Computed values

With G0W0 with the Bethe-Salpeter equation (from r2SCAN), we obtain for orthorhombic AlYO3 a calculated E_g^opt (G0W0+BSE) of 7.71 eV, a lowest direct exciton energy (G0W0+BSE) of 7.71 eV and a calculated exciton binding energy included in the optical gap of 0.66 eV.
Calculations on a (110)-oriented surface of AlLa3Te6 (space group Cmc2_1, orthorhombic) with r2SCAN+rVV10 yield a γ_surf of 0.51 J m⁻².
Calculations on ZnSc2N (space group Cmcm, orthorhombic) with G0W0@r2SCAN yield a G0W0 quasiparticle lifetime of electrons 2 eV above the Fermi level of 3.7 fs, an electron inelastic mean free path λ at 2 eV in the G0W0 approximation of 1.0 nm, an electron inelastic mean free path λ at 5 eV in the G0W0 approximation of 0.2 nm, a hot-hole lifetime at 2 eV (G0W0) of 2.4 fs and a G0W0 hole inelastic mean free path at 2 eV of 1.2 nm.
Calculations on HfO2 (space group Pbcn, orthorhombic) with r2SCAN yield an electronic dielectric permittivity ε_el (r2SCAN meta-GGA) of 4.38. When HfO2 (phase not stated) is measured, the electronic permittivity is 4 (from refractive index squared).